First-principles data

Rb2CuVS4 [Fddd, #70], (0 1 0)-oriented surface, 9.9 Å thick layer by hybrid DFT (HSE06) -> mean NN distance 2.433 angstrom, z_max − z_min of the slab's atomic positions 9.057 angstrom, minimum distance between any two atoms 2.128 angstrom